LaAuO3 (lanthanum gold oxide) [Ama2, no. 40] by PBEsol → low-frequency dielectric constant 14.1
LaNbO4 [P2/c] by r2SCAN → low-frequency dielectric constant 17.6 [experimental value: LaNbO4 (C2/c): static permittivity 20 (ceramic, microwave frequency)]
Li12Sb3As [Pm-3m] by PBEsol (remark: doubtful) → low-frequency dielectric constant 24.0
Sr2RuH6 (strontium ruthenium hydride) [Fm-3m, no. 225], +3% equibiaxial strain in (001) by PBEsol → low-frequency dielectric constant 11.5
Bi2InTe2Se2Cl [Cm, no. 8] by PBEsol (remark: doubtful) → low-frequency dielectric constant 62.6
Li3MoO3F3 [R3, no. 146], (0001)-plane biaxial strain: +2%, cell clamped out of plane by r2SCAN → low-frequency dielectric constant 11.0
BeCdZn2S4 (beryllium cadmium zinc sulfide) [R3m, no. 160] by PBEsol → low-frequency dielectric constant 9.2
Be2Zn3S4Se [I-4m2, no. 119], under +2.4% shear between [100] and [001] by PBEsol → low-frequency dielectric constant 8.5
zinc-blende AlP, (111)-plane biaxial strain: +3%, cell clamped out of plane by r2SCAN → low-frequency dielectric constant 9.9 [experimental value: unstrained AlP (zincblende, F-43m): static permittivity 9.8]
MgIn2GeN4 [I-42m, no. 121] by PBEsol (remark: doubtful) → low-frequency dielectric constant 11.6
ScNaSe2 [R3m], on the lattice of ScAgSe2 by r2SCAN → low-frequency dielectric constant 11.8
Cd2Mg2S3Se [Pmm2], at 1 GPa by r2SCAN → low-frequency dielectric constant 7.5
K6Au2SeS3 [R3, no. 146] by PBEsol → low-frequency dielectric constant 6.9
cubic SrGeO3, at 10 GPa by r2SCAN → low-frequency dielectric constant 16.4 [experimental value: SrGeO3 (perovskite, Pm-3m): static permittivity 100 (approximate, powdered compact, capacitance at 100 kHz, decompressed high-pressure phase, far-IR reflectivity and capacitance)]
CdSiN2 [I-42d] by r2SCAN → low-frequency dielectric constant 11.0
BaSr2CaO4 (barium strontium calcium oxide) [Cmmm, no. 65], -0.8% equibiaxial strain in (001) by r2SCAN → low-frequency dielectric constant 20.5
BeCu2Cl4 (beryllium copper chloride) [I-42m, no. 121] by r2SCAN → low-frequency dielectric constant 5.5
SrMg2AsP [P3m1], 1 + 1 superlattice by SOGGA → low-frequency dielectric constant 14.6
K2TeSe3 [Cc, no. 9], using the K2TeS3 cell parameters by PBEsol → low-frequency dielectric constant 10.6
ZrSn2O6 (zirconium tin oxide) [P-31m, no. 162] by LDA → low-frequency dielectric constant 17.1
Ba2OBrI [C2/m, no. 12], using the Sr2OBrI cell parameters by r2SCAN → low-frequency dielectric constant 6.6
KLiPdCl6 (potassium lithium palladium chloride) [P312, no. 149], -0.8% equibiaxial strain in (11-20) by PBEsol → low-frequency dielectric constant 6.4
Ag2HgSiS4 [I-42m, no. 121] by PBEsol (remark: doubtful) → low-frequency dielectric constant 13.9
K3AuSe2 (potassium gold selenide) [R-3c, no. 167] by PBEsol → low-frequency dielectric constant 7.1